With PET-MAD-S 1.6 (machine-learned potential), we obtain for B20 RuGe (P2_13) (-2% uniaxial strain parallel to [110]) a strain energy of 2.962 meV atom⁻¹ and a uniaxial stress (+ tensile, − compressive) of -3.510 GPa.

With GFN1-xTB (tight binding), we obtain for BN (F-43m) (+3% uniaxial strain along [111], other dimensions held) a strain energy of 15.07 meV atom⁻¹ and a uniaxial stress (+ tensile, − compressive) of 26.48 GPa.

With PBEsol, we obtain for orthorhombic HfZr3O8 (Amm2) ((010)-plane biaxial strain: +3%) a strain energy of 15.59 meV atom⁻¹ and an avg. in-plane stress (+ = tension) of 7.195 GPa.

Calculations on rhombohedral ZrSiC2 (R3m) ((0001)-plane biaxial strain: +1.2%) with PBEsol yield a strain energy of 3.536 meV atom⁻¹ and an avg. in-plane stress (+ = tension) of 3.710 GPa.

Calculations on rhombohedral Pb4SSeTe2 (R3m) ((0001) plane strained biaxially by +3%, remaining dimensions unchanged) with GFN1-xTB (tight binding) yield a strain energy of 28.41 meV atom⁻¹ and an avg. in-plane stress (+ = tension) of 5.178 GPa.

Calculations on 2H-ZnS (+2.4% uniaxial strain parallel to [11-20]) with PET-OMAD-S (machine-learned potential) yield a strain energy of 3.031 meV atom⁻¹ and a uniaxial stress (+ tensile, − compressive) of 2.096 GPa.

Calculations on tetragonal MgCdGe2P4 (I-4) ((001)-plane biaxial strain: +2.4%) with PET-OMat-S (machine-learned potential) yield a strain energy of 6.755 meV atom⁻¹ and an avg. in-plane stress (+ = tension) of 1.870 GPa.

Calculations on hematite (Fe2O3) ((0001)-plane biaxial strain: +3%) with rigid-ion Morse (force field) yield a strain energy of 20.58 meV atom⁻¹ and an avg. in-plane stress (+ = tension) of 11.29 GPa.

Calculations on Li2TaNbO6 (R-3) (-1.2% biaxial strain in the (0001) plane) with MACE-MPA-0 (machine-learned potential) yield a strain energy of 2.540 meV atom⁻¹ and an avg. in-plane stress (+ = tension) of -3.113 GPa.

Calculations on hexagonal NbW3S8 (P-6m2) ((0001) plane strained biaxially by +2.4%, remaining dimensions unchanged) with PBE+D3(BJ) yield a strain energy of 16.98 meV atom⁻¹ and an avg. in-plane stress (+ = tension) of 6.316 GPa.

Calculations on CdZn3O4 (Cm) (+1% uniaxial strain along [100]) with PET-OMAD-S+D3(BJ) (machine-learned potential) yield a strain energy of 0.333 meV atom⁻¹ and a uniaxial stress (+ tensile, − compressive) of 0.851 GPa.

Calculations on orthorhombic Pb2HfTiO6 (Pmm2) (-0.75% uniaxial strain parallel to [010]) with MACE-MPA-0 (machine-learned potential) yield a strain energy of 0.413 meV atom⁻¹ and a uniaxial stress (+ tensile, − compressive) of -1.251 GPa.

With PBEsol, we obtain for CdZnS2 (P3m1) (+2% biaxial strain in the (0001) plane) a strain energy of 5.489 meV atom⁻¹ and an avg. in-plane stress (+ = tension) of 2.146 GPa.

Calculations on B2 LuAu (Pm-3m) ((001)-plane biaxial strain: +2%) with WC (remark: doubtful) yield a strain energy of 1.429 meV atom⁻¹.

With SevenNet-l3i5 (machine-learned potential), we obtain for tetragonal Li4CaN2 (I4_1/amd) ((001)-plane biaxial strain: -1.2%) a strain energy of 1.595 meV atom⁻¹ and an avg. in-plane stress (+ = tension) of -1.678 GPa.

With PET-OMat-S (machine-learned potential), we obtain for orthorhombic CoAg2Cu (Pmm2) ((001)-plane biaxial strain: +1.5%) a strain energy of 3.001 meV atom⁻¹ and an avg. in-plane stress (+ = tension) of 2.124 GPa.

Calculations on tetragonal Sn3Se2Te (I4/mmm) ((100)-plane biaxial strain: +2%) with PET-MAD-S 1.6 (machine-learned potential) yield a strain energy of 5.658 meV atom⁻¹ and an avg. in-plane stress (+ = tension) of 1.531 GPa.

Calculations on monoclinic Y2TaAsO8 (Cm) ((100)-plane biaxial strain: -3%) with PET-OMAD-S (machine-learned potential) yield a strain energy of 21.05 meV atom⁻¹ and an avg. in-plane stress (+ = tension) of -9.409 GPa.

With MACE-MPA-0+D3(BJ) (machine-learned potential), we obtain for MgZn6O7 (C2/m) (-1.2% uniaxial strain along [010]) a strain energy of 0.973 meV atom⁻¹ and a uniaxial stress (+ tensile, − compressive) of -2.650 GPa.

Calculations on orthorhombic W2MoSi6 (C222) ((010)-plane biaxial strain: -3.6%) with LDA yield a strain energy of 61.82 meV atom⁻¹ and an avg. in-plane stress (+ = tension) of -21.78 GPa.

Calculations on rhombohedral In3AlP2Sb2 (R3m) ([11-20] axis strained by +1%, remaining dimensions unchanged) with SevenNet-l3i5+D3(BJ) (machine-learned potential) yield a strain energy of 0.650 meV atom⁻¹ and a uniaxial stress (+ tensile, − compressive) of 0.745 GPa.

Calculations on Sc3InGa2N6 (Cm) (+1.5% biaxial strain in the (001) plane) with PBEsol yield a strain energy of 3.991 meV atom⁻¹ and an avg. in-plane stress (+ = tension) of 3.757 GPa.

With PBE, we obtain for NaAg3Li4S4 (P-43m) (+2% biaxial strain in the (001) plane) a strain energy of 3.255 meV atom⁻¹ and an avg. in-plane stress (+ = tension) of 1.486 GPa.

Calculations on monoclinic MnFe3 (C2/m) (+3% uniaxial strain parallel to [001]) with PBE (remark: doubtful) yield a strain energy of 12.64 meV atom⁻¹.